First-principles data

MoSeTe (P21/m)
functional: PBE+D3(BJ)
lattice parameter a: 6.284 Å
unit cell dimension b: 3.279 Å
lattice parameter c: 13.10 Å
ρ: 7.548 g/cm3
mean NN distance: 2.599 Å
β (conventional cell): 99.34 deg

C54 TiSi₂ (100) surface (Fddd, #70), 3.6 Å film
functional: LDA
electronic density of states near the Fermi level (within about 0.2 eV): 0.656 states/eV per atom